When the etch step (*O)3Si(CH3) + Cl(g) → (*O)3Si(CH2•) + HCl(g) (Cl• taking H) on OH-terminated SiO2(101) (α-cristobalite, single silanols, 4.9 OH nm⁻²) (1.63 nm² slab model) is calculated with RPBE//r2SCAN+rVV10 (remark: r2SCAN+rVV10 missed its lab check on barriers; semilocal DFT tends to lower or remove radicals' barriers; the product is barely a minimum), the reverse activation barrier with respect to the adsorbed final state is 0.02 eV.
When the reaction BH3(g) → BH2* + H* (dissociative adsorption) at the two atoms of one dimer (bare Si and bare Si) on otherwise Cl-covered Si(001)-2×1 (2.36 nm² cell) is calculated with r2SCAN+rVV10 (remark: this method missed its lab check on barriers; a higher saddle may lie on the way; the saddle covers only a later part of the step; the saddle covers only part of the step), the energy barrier of the reverse step is 0.06 eV.